DFT results

| Formula | Space group | System | Method | Remark | Effective mass of electrons [m0] |
|---|---|---|---|---|---|
| AsSbSTe2 | - | nanosheet, -1.5% biaxial strain in its plane | PBE+D3(BJ) | - | 0.10 |
| zirconium(IV) oxide | Pca2_1 | +1% biaxial strain in the (001) plane, other dimensions held | r²SCAN | doubtful | 1.98 |
| Li8PbO6 | R-3 | - | WC | - | 0.63 |
| KYTi2O6 | P4/mmm | on the lattice of KYHf2O6 | GGA-PBE | doubtful | 0.68 |
| Mg2HfZrO6 | P4/mmm | - | GGA-PBE | - | 0.24 |
| yttrium monoaluminate | R32 | +2.4% uniaxial strain along [1-100] | GGA-PBEsol | - | 0.47 |
| Ga2TeSe | P-6m2 | -2.4% uniaxial strain along [11-20] | PBE+D3(BJ) | - | 0.08 |
| Ga2Al2SbAs3 | Amm2 | - | r2SCAN+D3(BJ) | - | 0.15 |